Computed values

At the PBEsol level, the band of the Ge-Si stretch of SiH3 bonded to Ge (one mode per cell) at the reacting site before the step SiH3* → SiH* + H2(g) (at two bonded surface atoms (Ge-SiH3 and Ge-H)) on (110)-oriented silicon with hydrogen surface termination outside the reaction site (lateral cell size 1.3 nm²) (remark: not checked against measurements) shows an IR intensity per cell with the field normal to the surface of 0.0 km/mol.
According to PBE0-D3(BJ)/SMD//B3LYP-D4, the aqueous oxidation of the Si-P bond of SiH2(OH)-PH2 (a cluster model of phosphorus-doped silicon) by H2O2 with NH3 (extra explicit H2O: 3, etchant: 1 M and preassociated, oxidation: multistep) (remark: this method missed its lab check) has a maximum Gibbs energy rise from the reactants or any minimum to a later transition state at 25 °C of 51.8 kJ mol⁻¹ and a log10 of the Eyring rate constant per bond (s⁻¹) at 25 °C and 1 M preassociated etchant of 3.7.